Simulation summary

With r2SCAN+rVV10, we obtain for RbPt2In3 in P4/nmm a density of 9.07 g/cm³, a cohesive energy of 3.96 eV/atom and a states at Fermi level of 0.37 per eV per atom. With r2SCAN+U, we obtain for Ba4Cu3ScO9 in Pm-3n a density of 6.14 g/cm³, an energy above competing phases of -6 meV/atom and a states at Fermi level of 0.13 per eV per atom. Calculations on VO2F (vanadium dioxyfluoride) in P2_1/c with r2SCAN+rVV10 yield a density of 3.18 g/cm³ and a cohesive energy of 5.54 eV/atom. Calculations on Mn3CuAl3Si in Amm2 with r2SCAN yield a density of 5.32 g/cm³, an energy above competing phases of 50 meV/atom, a cohesive energy of 3.89 eV/atom and a states at Fermi level of 0.41 per eV per atom. With r2SCAN+rVV10, we obtain for Sn2(BF4)F3 in P21/m (no spin) a density of 4.20 g/cm³ and a cohesive energy of 4.67 eV/atom. Calculations on IrPtSi in F-43m with r2SCAN yield a density of 15.40 g/cm³, an energy above competing phases of -46 meV/atom, a cohesive energy of 6.56 eV/atom and a states at Fermi level of 0.28 per eV per atom. Calculations on K3Ir6Ge5Si in Imm2 with r2SCAN yield a density of 9.34 g/cm³, an energy above competing phases of 28 meV/atom, a cohesive energy of 5.02 eV/atom and a states at Fermi level of 0.34 per eV per atom. Calculations on Ca3SbBO3 in P6_3/mmc with r2SCAN yield a density of 3.43 g/cm³, an energy above competing phases of -42 meV/atom and a cohesive energy of 5.54 eV/atom.